Simulation summary

InGaO₃ [Cm], +3% uniaxial strain along [010]; PBEsol; mean electron mass: 0.17 electron masses
WReO6 [P4/mmm]; SCAN; density of states at the Fermi level: 0.158 states/eV per atom